Relaxed structures from a DFT study of these cases:
- an O vacancy with added N near the interface of SiO2 on GaN(1-100)
- an O vacancy near the interface of SiO2 on GaN(1-100)

They can include metastable forms and reference structures, such as a clean host or a free molecule. Learned potentials proposed many of the starting structures, and made any amorphous part.

A periodic cell (Ga80H4N81O69Si35, charge +2, net moment 1 μB), relaxed in r2SCAN:
269
Lattice="12.7344 0 0 0 10.3688 0 -0.7418 0.9081 25.2844" pbc="T T T"
N 10.902 4.708 0.421
Ga 10.909 2.736 0.597
N 4.582 4.834 0.638
Ga 10.94 7.942 0.644
Ga 1.398 8.052 0.594
N 1.464 10.043 0.601
Ga 1.41 2.803 0.694
N 7.721 4.62 0.711
N 1.403 4.754 0.676
Ga 7.743 8.015 0.696
N 10.855 9.896 0.652
Ga 4.599 2.88 0.806
Ga 4.553 8.053 0.785
N 4.625 10.009 0.829
Ga 7.736 2.703 0.946
N 7.702 9.979 0.91
Ga 12.523 0.245 1.493
Ga 9.347 5.369 1.548
Ga 12.488 5.432 1.467
N 12.515 2.194 1.582
Ga 2.976 5.485 1.592
N 9.351 7.315 1.63
N 12.557 7.383 1.587
Ga 9.349 0.215 1.723
Ga 2.99 0.282 1.688
N 2.987 2.233 1.693
N 9.408 2.16 1.734
Ga 6.175 5.428 1.657
N 2.924 7.426 1.67
N 6.161 7.369 1.686
Ga 6.152 0.265 1.835
N 6.118 2.205 1.843
Ga 12.513 2.831 3.414
N 2.978 4.816 3.444
N 9.35 4.78 3.431
N 12.51 4.794 3.358
Ga 12.537 8.015 3.417
N 12.531 9.978 3.382
Ga 9.374 2.828 3.522
Ga 2.973 2.86 3.503
N 6.159 4.805 3.507
Ga 2.947 8.031 3.494
Ga 6.162 8.004 3.516
Ga 9.354 7.978 3.461
N 9.354 9.934 3.534
N 2.97 9.987 3.506
Ga 6.155 2.856 3.609
N 6.153 9.952 3.618
Ga 1.358 5.438 4.333
Ga 10.948 5.429 4.341
Ga 10.966 0.231 4.376
Ga 1.356 0.258 4.364
N 1.361 2.214 4.389
N 10.964 2.188 4.422
Ga 7.773 5.429 4.395
Ga 4.554 5.45 4.399
N 1.361 7.388 4.418
N 4.544 7.394 4.432
N 7.766 7.373 4.429
N 10.962 7.377 4.395
Ga 7.773 0.235 4.451
Ga 4.545 0.254 4.452
N 4.542 2.208 4.471
N 7.779 2.195 4.466
Ga 1.366 2.848 6.213
Ga 10.937 2.841 6.233
N 1.371 4.804 6.207
N 10.935 4.796 6.21
Ga 1.374 8.03 6.24
Ga 10.954 8.022 6.224
N 1.371 9.985 6.223
N 10.95 9.975 6.235
Ga 7.768 2.843 6.278
Ga 4.56 2.853 6.273
N 4.569 4.806 6.255
N 7.763 4.797 6.26
Ga 4.553 8.03 6.259
Ga 7.76 8.021 6.253
N 4.552 9.979 6.283
N 7.76 9.972 6.287
Ga 2.964 5.448 7.126
Ga 12.515 5.443 7.127
Ga -0.205 10.618 7.146
Ga 2.954 10.623 7.149
N 2.955 2.209 7.159
N 6.163 2.212 7.194
N 9.357 2.207 7.208
N 12.519 2.204 7.162
Ga 6.167 5.442 7.164
Ga 9.362 5.436 7.157
N -0.198 7.393 7.209
N 2.957 7.397 7.21
N 6.151 7.39 7.185
N 9.368 7.386 7.169
Ga 6.155 10.621 7.159
Ga 9.361 10.62 7.154
Ga -0.235 2.853 8.963
Ga 2.97 2.854 8.96
Ga 6.169 2.859 9.008
Ga 9.335 2.853 9.031
N -0.224 4.809 8.994
N 2.974 4.811 8.988
N 6.171 4.813 9.041
N 9.362 4.803 9.028
Ga -0.192 8.039 9.038
Ga 2.969 8.045 9.041
Ga 6.152 8.035 9.004
Ga 9.365 8.037 8.981
N -0.206 9.985 9.004
N 2.968 9.989 8.999
N 6.149 9.985 8.998
N 9.346 9.993 9.005
Ga 1.372 5.49 9.836
N 1.366 2.19 9.85
N 4.562 2.214 9.91
Ga 4.564 5.457 9.9
N 7.768 7.388 9.886
Ga 1.388 10.596 9.91
Ga 4.562 10.617 9.899
Ga 7.734 10.649 9.887
Ga 10.937 10.635 9.895
N 7.734 2.237 9.996
N 10.936 2.228 9.967
Ga 7.782 5.438 9.951
Ga 10.938 5.434 9.954
N 4.551 7.402 10.001
N 10.952 7.382 9.962
N 1.402 7.425 10.073
Ga 1.351 2.886 11.584
Ga 4.559 2.86 11.698
N 1.366 4.86 11.659
Ga 7.776 8.075 11.659
N 4.552 9.991 11.733
N 7.71 10.023 11.703
N 10.929 9.982 11.722
Ga 7.704 2.872 11.845
Ga 10.912 2.868 11.787
N 4.549 4.818 11.793
N 7.811 4.813 11.827
Ga 10.925 8.036 11.76
Ga 4.603 8.057 11.833
N 1.413 9.965 11.772
N 10.948 4.815 11.874
Ga 1.404 8.046 11.966
N 2.909 2.273 12.535
Ga 2.939 5.495 12.55
N -0.167 2.155 12.629
N 6.253 7.383 12.634
Ga -0.214 10.518 12.642
Ga 9.313 10.62 12.608
N 9.328 2.184 12.68
Ga 6.193 5.441 12.69
Ga -0.178 5.471 12.683
N 9.32 7.456 12.681
Ga 2.993 10.603 12.704
Ga 6.137 10.588 12.714
N 6.052 2.199 12.82
Ga 9.356 5.478 12.866
N -0.242 7.39 12.896
N 3.082 7.362 13.098
H 9.364 2.453 13.666
Si 2.754 2.7 14.177
N 0.609 4.289 14.165
O 1.982 4.314 14.179
O 6.061 9.576 14.232
O 9.149 9.825 14.211
H 3.109 10.445 14.218
Si 0.094 2.537 14.276
O 6.222 4.506 14.255
Si 6.364 8.008 14.29
Si 9.214 8.23 14.286
O -0.229 9.689 14.274
Si 5.761 2.989 14.395
Si 12.152 8.14 14.515
O 9.683 5.096 14.631
O 1.498 1.941 14.843
O 4.152 2.976 14.817
Si 3.609 7.444 14.879
O 7.826 7.636 14.91
O 5.198 7.099 14.954
O 10.616 7.827 14.964
O 11.522 2.184 15.073
O 6.346 2.13 15.597
O 2.862 6.293 15.742
O 0.203 7.394 15.697
O 3.552 8.865 15.664
O 8.276 3.619 16.225
Si 9.471 4.689 16.188
Si 11.399 2.445 16.697
O 10.791 3.921 16.769
Si 7.255 2.566 16.863
O 7.971 1.198 17.277
O 10.582 1.204 17.274
O 0.162 2.472 17.278
O 9.212 5.8 17.326
Si 0.016 7.462 17.337
Si 3.794 9.08 17.288
Si 2.729 6.289 17.397
O 0.255 9.017 17.698
O 2.652 10.17 17.654
O 1.178 6.446 17.826
O 3.574 7.579 17.884
O 5.194 9.565 17.947
O 3.313 4.941 18.035
O 11.344 7.043 17.963
O 6.487 3.191 18.13
Si 9.264 1.031 18.205
Si 9.979 6.452 18.611
Si 1.353 9.815 18.567
O 9.217 9.953 18.836
Si 0.461 2.326 18.879
O 0.733 0.776 19.208
O 1.717 3.218 19.216
O 8.906 7.49 19.194
O 9.332 2.223 19.303
Si 3.095 3.997 19.35
O 4.283 2.93 19.446
Si 5.859 2.634 19.528
Si 5.614 9.888 19.518
O 6.087 1.053 19.626
O 11.895 2.858 19.651
O 1.877 8.795 19.677
O 10.409 5.555 19.908
Si 8.562 8.9 19.869
O 6.939 9.044 19.972
Si 10.544 2.367 20.393
O 4.286 9.693 20.451
O 3.009 4.838 20.711
O 6.532 3.309 20.834
O 10.832 0.894 20.943
Si 2.968 8.809 20.866
O 3.547 7.345 21.067
O 8.176 5.332 21.183
O 5.474 5.661 21.197
Si 9.772 5.065 21.332
O 9.383 9.082 21.268
O 10.099 3.48 21.462
Si 3.903 5.878 21.543
Si 6.735 4.725 21.59
O 12.056 9.009 21.763
Si 10.69 9.904 21.808
O 2.06 9.24 22.113
O 10.364 5.753 22.708
Si 0.58 9.333 22.776
O 3.498 5.728 23.116
O 0.306 10.916 23.106
O 6.733 4.666 23.208
O 10.539 10.429 23.322
O 8.217 11.042 23.828
O 2.629 0.901 23.852
O 5.431 11.069 23.89
O 8.285 6.618 23.952
Si 9.891 6.467 24.1
O 5.632 6.811 24.118
O 0.567 8.462 24.134
Si 9.748 1.043 24.291
Si 1.096 1.31 24.261
Si 6.915 5.865 24.266
O 10.093 2.609 24.368
O 0.797 2.875 24.373
Si 4.042 6.599 24.362
O 10.464 7.925 24.367
Si 6.865 1.165 24.549
Si 4.035 1.305 24.503
O 4.09 2.9 24.55
O 3.467 8.078 24.509
H 7.044 8.72 24.473
O 6.959 2.736 24.677
H 0.694 5.993 24.991

A periodic cell (Ga80H4N81O69Si35, charge +1, net moment 2 μB), relaxed in r2SCAN:
269
Lattice="12.7344 0 0 0 10.3688 0 -0.7418 0.9081 25.2844" pbc="T T T"
N 10.898 4.709 0.418
Ga 10.908 2.736 0.597
N 4.577 4.839 0.63
Ga 1.396 8.046 0.605
N 1.465 10.035 0.602
Ga 1.407 2.797 0.687
N 7.718 4.614 0.701
N 1.399 4.75 0.673
Ga 10.936 7.941 0.653
Ga 7.742 8.017 0.695
N 10.855 9.895 0.65
Ga 4.597 2.883 0.804
Ga 4.554 8.059 0.8
N 4.625 10.014 0.831
Ga 7.735 2.701 0.949
N 7.702 9.985 0.908
Ga 12.523 0.241 1.496
Ga 9.342 5.366 1.546
Ga 12.485 5.428 1.471
N 12.514 2.191 1.578
Ga 2.972 5.482 1.594
N 9.347 7.314 1.631
N 12.552 7.379 1.591
Ga 9.35 0.214 1.726
Ga 2.989 0.283 1.692
N 2.985 2.234 1.688
N 9.409 2.159 1.732
Ga 6.174 5.427 1.653
N 2.924 7.423 1.675
N 6.162 7.37 1.688
Ga 6.151 0.267 1.839
N 6.115 2.207 1.839
Ga 12.512 2.826 3.416
N 2.973 4.813 3.439
N 9.35 4.777 3.425
N 12.506 4.789 3.355
Ga 12.534 8.011 3.424
N 12.529 9.975 3.379
Ga 9.374 2.825 3.524
Ga 2.969 2.857 3.504
N 6.156 4.804 3.499
Ga 2.943 8.028 3.501
Ga 6.161 8.001 3.522
Ga 9.353 7.973 3.465
N 9.354 9.931 3.532
N 2.968 9.984 3.505
Ga 6.151 2.855 3.61
N 6.151 9.95 3.617
Ga 1.353 5.433 4.337
Ga 10.947 5.423 4.348
Ga 10.965 0.226 4.381
Ga 1.354 0.253 4.369
N 1.358 2.209 4.386
N 10.964 2.183 4.42
Ga 4.55 5.446 4.4
Ga 7.771 5.425 4.392
N 1.357 7.383 4.418
N 4.542 7.391 4.43
N 7.765 7.369 4.426
N 10.96 7.372 4.395
Ga 7.772 0.231 4.454
Ga 4.542 0.251 4.457
N 4.538 2.205 4.466
N 7.777 2.19 4.457
Ga 1.362 2.841 6.218
Ga 10.941 2.834 6.24
N 1.363 4.796 6.199
N 4.561 4.801 6.248
N 7.763 4.789 6.243
N 10.937 4.79 6.211
Ga 1.37 8.024 6.247
Ga 10.955 8.013 6.232
N 1.368 9.979 6.219
N 10.951 9.967 6.231
Ga 4.553 2.847 6.275
Ga 7.768 2.835 6.274
Ga 4.548 8.023 6.264
Ga 7.76 8.014 6.257
N 4.546 9.973 6.281
N 7.76 9.965 6.284
Ga 2.951 5.44 7.132
Ga 12.518 5.432 7.147
N 2.949 2.202 7.156
N 6.161 2.202 7.177
N 9.357 2.197 7.195
N 12.521 2.197 7.167
Ga 6.167 5.433 7.152
Ga 9.357 5.426 7.159
N -0.198 7.383 7.211
N 2.952 7.391 7.208
N 6.149 7.383 7.175
N 9.366 7.377 7.165
Ga -0.207 10.611 7.156
Ga 2.947 10.616 7.158
Ga 6.152 10.613 7.16
Ga 9.364 10.61 7.159
Ga -0.226 2.841 8.984
Ga 2.957 2.847 8.967
Ga 6.165 2.847 8.997
Ga 9.341 2.84 9.025
N -0.22 4.798 9.006
N 2.953 4.804 8.977
N 6.171 4.8 9.007
N 9.352 4.79 9.017
Ga 6.148 8.025 9.003
Ga 9.369 8.022 8.988
N -0.205 9.973 9
N 2.955 9.98 8.998
N 6.145 9.975 8.992
N 9.352 9.977 8.999
Ga -0.186 8.024 9.052
Ga 2.956 8.036 9.051
N 1.371 2.19 9.88
N 4.559 2.198 9.884
Ga 7.768 5.415 9.947
Ga 1.37 5.465 9.899
Ga 4.558 5.453 9.863
N 7.764 7.366 9.873
Ga 1.377 10.593 9.931
Ga 4.552 10.606 9.899
Ga 7.739 10.631 9.878
Ga 10.943 10.615 9.912
N 7.737 2.219 9.968
N 10.933 2.207 9.953
Ga 10.93 5.42 9.959
N 4.55 7.4 9.984
N 10.952 7.373 9.96
N 1.4 7.407 10.085
Ga 1.361 2.882 11.645
Ga 4.555 2.86 11.67
N 1.368 4.846 11.733
N 4.552 4.818 11.686
Ga 7.778 8.043 11.652
N 4.537 9.975 11.73
N 7.72 9.989 11.684
N 10.946 9.962 11.734
Ga 7.715 2.84 11.821
Ga 10.93 2.853 11.781
N 7.779 4.783 11.83
N 10.912 4.8 11.826
Ga 4.592 8.042 11.832
Ga 10.949 8.014 11.774
N 1.384 9.949 11.768
Ga 1.388 8.027 11.995
N -0.168 2.157 12.63
N 2.942 2.249 12.554
Ga 2.986 5.491 12.593
N 6.25 7.349 12.623
Ga 9.324 10.593 12.603
N 6.075 2.154 12.741
N 9.333 2.156 12.657
Ga 6.143 5.395 12.667
N 9.322 7.431 12.666
Ga -0.213 10.552 12.699
Ga 2.966 10.576 12.705
Ga 6.142 10.556 12.674
Ga -0.22 5.387 12.761
Ga 9.346 5.452 12.83
N -0.245 7.336 12.91
N 3.103 7.395 13.099
H 9.366 2.429 13.642
Si 2.867 2.647 14.233
N 2.858 4.415 14.163
O 5.823 4.426 14.192
O 6.079 9.556 14.204
O 9.157 9.791 14.203
H 2.921 10.363 14.212
Si 0.015 2.752 14.26
Si 5.746 2.836 14.342
O -0.018 4.355 14.267
Si 6.376 7.987 14.27
Si 9.222 8.196 14.272
O -0.212 9.632 14.282
Si 12.157 8.09 14.52
O 9.53 5.03 14.599
O 1.459 2.204 14.843
O 4.274 2.316 14.897
Si 3.632 7.466 14.875
O 7.831 7.611 14.901
O 5.214 7.096 14.96
O 10.613 7.776 14.955
O 11.579 1.987 15.052
O 6.69 2.181 15.428
O 0.186 7.362 15.734
O 3.613 8.888 15.675
O 2.888 6.338 15.789
Si 9.378 4.736 16.179
O 7.906 4.16 16.477
Si 11.351 2.309 16.626
O 10.401 3.584 16.672
Si 7.281 2.732 16.831
O 8.249 1.504 17.145
O 9.594 5.92 17.248
O 0.052 2.679 17.252
Si 3.884 9.131 17.286
O 10.762 1.038 17.42
Si 2.797 6.347 17.45
Si 0.112 7.557 17.361
O 0.421 9.133 17.551
O 2.799 10.273 17.664
O 1.256 6.53 17.885
O 3.634 7.65 17.915
O 5.286 9.584 17.978
O 6.3 2.998 18.067
O 3.428 5.028 18.12
Si 9.346 1.087 18.215
O 11.504 7.268 18.183
Si 1.437 9.955 18.489
Si 10.128 6.547 18.637
Si 0.436 2.469 18.813
O 9.003 10.034 18.812
O 0.796 0.924 19.076
O 1.664 3.412 19.113
O 8.962 7.525 19.159
O 9.4 2.249 19.341
Si 3.116 3.991 19.346
O 4.173 2.786 19.409
Si 5.763 2.554 19.522
Si 5.634 9.836 19.578
O 11.945 2.928 19.734
O 1.839 8.947 19.66
O 6.083 1.004 19.779
O 10.448 5.594 19.93
Si 8.548 8.906 19.86
O 6.928 8.96 20.046
Si 10.598 2.393 20.431
O 4.299 9.588 20.486
O 6.42 3.39 20.75
O 3.12 4.691 20.789
Si 2.923 8.772 20.831
O 10.897 0.905 20.947
O 3.359 7.242 20.91
O 8.179 5.321 21.153
O 5.49 5.791 21.211
O 9.412 9.11 21.231
Si 9.78 5.08 21.328
O 10.115 3.499 21.494
Si 6.709 4.77 21.545
Si 3.895 5.88 21.524
O 12.058 8.985 21.777
Si 10.714 9.913 21.801
O 2.064 9.156 22.131
O 10.361 5.774 22.706
Si 0.586 9.293 22.788
O 3.489 5.789 23.1
O 0.322 10.88 23.11
O 6.714 4.671 23.168
O 10.54 10.436 23.313
O 2.635 0.891 23.848
O 8.217 11.046 23.828
O 8.277 6.606 23.943
O 5.434 11.075 23.89
Si 9.883 6.473 24.101
O 5.635 6.814 24.123
O 0.559 8.432 24.153
Si 9.75 1.043 24.289
Si 1.1 1.292 24.26
Si 6.907 5.851 24.25
O 10.094 2.608 24.368
O 0.792 2.856 24.368
Si 4.043 6.621 24.362
O 10.445 7.934 24.369
Si 6.866 1.172 24.549
Si 4.036 1.305 24.503
O 4.081 2.901 24.546
O 3.481 8.103 24.515
H 7.047 8.725 24.473
O 6.959 2.745 24.671
H 0.689 5.996 24.99

A periodic cell (Ga80H4N81O69Si35, charge -1), relaxed in r2SCAN:
269
Lattice="12.7344 0 0 0 10.3688 0 -0.7418 0.9081 25.2844" pbc="T T T"
N 10.873 4.731 0.39
Ga 1.381 2.833 0.641
Ga 10.884 2.763 0.568
N 1.378 4.789 0.637
N 4.567 4.905 0.63
Ga 10.923 7.971 0.613
Ga 1.38 8.084 0.606
N 1.445 10.07 0.566
N 7.701 4.671 0.682
Ga 7.715 8.063 0.667
N 10.826 9.93 0.653
Ga 4.575 2.941 0.775
Ga 4.536 8.123 0.805
N 4.608 10.074 0.806
Ga 7.713 2.752 0.908
N 7.682 10.03 0.878
Ga 12.46 5.462 1.444
Ga 12.5 0.28 1.477
N 12.493 2.229 1.542
Ga 9.324 5.409 1.526
N 2.958 2.285 1.646
Ga 2.944 5.527 1.579
N 9.325 7.355 1.579
N 12.528 7.416 1.561
Ga 2.964 0.335 1.666
Ga 9.32 0.261 1.709
N 9.38 2.203 1.697
Ga 6.156 5.48 1.653
N 6.146 7.422 1.667
N 2.906 7.468 1.657
Ga 6.133 0.324 1.814
N 6.095 2.263 1.801
N 12.457 4.83 3.317
N 12.483 10.017 3.346
Ga 12.469 2.869 3.387
N 9.303 4.82 3.389
N 2.924 4.857 3.41
Ga 9.307 8.019 3.422
Ga 12.484 8.052 3.397
Ga 2.923 2.903 3.475
Ga 9.329 2.87 3.495
N 6.111 4.849 3.478
Ga 2.9 8.074 3.484
Ga 6.121 8.052 3.504
N 2.92 10.032 3.467
N 9.303 9.975 3.501
Ga 6.11 2.902 3.584
N 6.106 10.002 3.581
Ga 1.303 0.297 4.345
N 1.312 2.253 4.346
Ga 1.301 5.476 4.314
Ga 10.895 5.465 4.32
N 10.903 7.414 4.341
Ga 4.493 0.298 4.432
Ga 7.725 0.278 4.433
Ga 10.914 0.271 4.355
N 7.733 2.236 4.42
N 10.917 2.227 4.38
N 4.493 2.252 4.423
Ga 4.5 5.493 4.381
Ga 7.727 5.472 4.371
N 1.306 7.426 4.37
N 4.5 7.437 4.388
N 7.727 7.415 4.38
Ga 1.296 2.883 6.193
Ga 4.489 2.891 6.248
Ga 10.87 2.876 6.213
N 1.287 4.836 6.158
N 4.492 4.843 6.209
N 7.699 4.83 6.199
N 10.855 4.829 6.164
Ga 1.293 8.063 6.211
Ga 4.483 8.065 6.237
Ga 7.698 8.06 6.222
Ga 10.867 8.056 6.187
N 1.29 10.02 6.175
N 4.477 10.017 6.239
N 7.693 10.011 6.245
N 10.873 10.01 6.187
Ga 7.703 2.88 6.251
Ga 2.87 0.285 7.128
Ga 6.082 0.288 7.136
Ga 9.291 0.282 7.14
Ga 12.448 0.284 7.127
N 2.884 2.242 7.111
N 6.097 2.245 7.135
N 12.449 2.237 7.121
Ga 2.877 5.483 7.106
Ga 6.101 5.479 7.122
Ga 9.281 5.469 7.137
Ga 12.433 5.472 7.113
N 2.878 7.43 7.127
N 6.096 7.426 7.106
N 9.29 7.42 7.129
N 12.436 7.421 7.12
N 9.288 2.239 7.163
Ga 2.877 2.888 8.941
N 2.861 4.84 8.932
N 6.099 4.837 8.948
N 12.394 4.827 8.945
N 2.85 10.009 8.94
N 6.063 10.019 8.946
N 12.415 10.014 8.948
Ga 6.082 2.892 8.973
Ga 9.253 2.877 9.012
Ga 12.418 2.877 8.955
N 9.25 4.825 8.977
Ga 2.858 8.055 9
Ga 6.068 8.063 8.958
Ga 9.258 8.06 8.976
Ga 12.413 8.062 8.968
N 9.258 10.018 8.963
N 1.283 2.215 9.813
N 4.482 2.232 9.836
Ga 4.477 5.508 9.822
N 4.484 7.443 9.838
N 10.843 2.239 9.922
N 7.649 2.258 9.948
Ga 1.255 5.5 9.854
Ga 7.672 5.462 9.925
Ga 10.822 5.458 9.932
N 1.231 7.438 9.887
N 7.668 7.41 9.859
N 10.835 7.409 9.915
Ga 1.275 10.624 9.895
Ga 4.445 10.639 9.855
Ga 10.846 10.646 9.9
Ga 7.645 10.664 9.859
Ga 1.276 2.876 11.601
Ga 4.462 2.891 11.643
N 1.21 4.813 11.649
N 4.502 4.818 11.607
Ga 7.595 8.074 11.692
N 1.252 10.012 11.714
N 4.407 10.046 11.655
N 7.623 10.033 11.653
N 10.824 9.988 11.712
Ga 7.622 2.873 11.816
Ga 10.842 2.883 11.763
N 7.664 4.812 11.818
N 10.765 4.828 11.785
Ga 10.807 8.033 11.754
Ga 1.273 8.062 11.815
Ga 4.426 8.073 11.772
N 2.86 2.294 12.528
Ga 2.833 5.551 12.479
Ga 6.025 5.55 12.526
N 2.848 7.392 12.475
N -0.263 2.174 12.598
N 9.243 2.179 12.643
N 6.071 7.438 12.605
Ga 6.006 10.557 12.597
Ga 9.211 10.605 12.604
Ga -0.327 5.422 12.682
N 9.178 7.443 12.659
Ga -0.318 10.558 12.69
Ga 2.853 10.605 12.716
N 6.01 2.207 12.776
Ga 9.22 5.477 12.838
N 12.342 7.36 12.817
H 9.279 2.472 13.622
Si 2.833 3.017 14.128
N 3.036 4.703 14.142
O 5.832 9.627 14.107
Si -0.061 2.837 14.203
O -0.37 4.405 14.207
O 9.044 9.791 14.2
H 2.822 10.237 14.201
O 5.701 4.459 14.338
Si 9.05 8.187 14.279
O -0.348 9.607 14.265
Si 5.65 2.769 14.389
Si 12.053 8.048 14.457
O 9.183 4.966 14.625
O 4.866 6.844 14.673
Si 6.018 8.112 14.659
O 1.436 2.519 14.764
O 4.147 2.377 14.855
O 7.631 7.652 14.882
O 10.494 7.748 14.923
Si 4.36 5.362 14.961
O 11.653 1.922 15.055
O 6.582 2.231 15.554
O 0.192 7.277 15.59
Si 9.247 4.664 16.208
O 5.63 8.543 16.234
O 10.262 3.449 16.54
O 4.106 5.139 16.52
Si 11.333 2.272 16.59
O 7.812 4.123 16.775
Si 7.207 2.648 16.992
O 3.253 9.742 17.124
O 8.251 1.455 17.208
O 9.675 5.838 17.237
Si 0.481 7.214 17.189
O -0.054 2.795 17.309
O 10.785 0.953 17.361
O 1.728 6.18 17.44
Si 4.584 8.8 17.382
O 0.868 8.709 17.647
Si 3.328 5.956 17.687
O 4.011 7.378 17.93
O 11.909 6.813 18.074
Si 9.416 1.079 18.227
Si 1.985 9.747 18.152
O 6.243 2.661 18.286
O 1.255 0.799 18.382
Si 10.394 6.454 18.546
O 5.384 9.515 18.582
Si 0.64 2.261 18.666
O 3.684 4.995 18.921
O 9.411 7.649 19.025
O 9.024 10.135 19.019
O 1.82 3.242 19.097
O 9.651 2.308 19.265
O 2.539 9.26 19.579
Si 5.824 2.307 19.811
O -0.453 2.424 19.842
O 4.215 2.483 19.824
Si 3.18 3.718 19.754
O 10.532 5.548 19.908
Si 8.789 8.829 19.921
Si 5.869 9.631 20.096
O 6.239 0.831 20.31
O 7.21 8.725 20.291
Si 10.787 2.295 20.428
O 3.211 7.019 20.844
O 6.515 3.301 20.888
Si 3.141 8.636 20.917
O 10.782 0.828 21.055
O 8.228 5.236 21.116
O 4.669 9.186 21.111
O 3.047 4.346 21.237
Si 9.847 5.027 21.289
O 5.422 5.65 21.259
O 9.579 8.921 21.336
O 10.351 3.485 21.432
Si 6.741 4.737 21.575
Si 3.815 5.727 21.595
O -0.596 8.941 21.805
Si 10.784 9.836 21.903
O 2.098 9.03 22.074
O 10.342 5.743 22.697
Si 0.673 9.255 22.786
O 0.384 10.853 23.056
O 6.797 4.727 23.195
O 3.434 5.861 23.17
O 10.597 10.388 23.41
O 2.642 0.93 23.813
O 8.228 11.068 23.799
O 8.28 6.706 23.935
O 5.431 11.127 23.861
Si 9.882 6.488 24.075
O 5.629 6.861 24.087
Si 1.098 1.309 24.224
Si 6.919 5.933 24.247
O 0.628 8.43 24.166
Si 9.756 1.054 24.289
O 10.097 2.622 24.337
O 0.763 2.869 24.324
O 10.496 7.929 24.346
Si 4.044 6.703 24.38
H 6.994 8.793 24.44
Si 6.87 1.205 24.517
Si 4.035 1.356 24.479
O 4.074 2.954 24.518
O 3.509 8.193 24.506
O 6.969 2.777 24.636
H 0.67 6.053 24.962
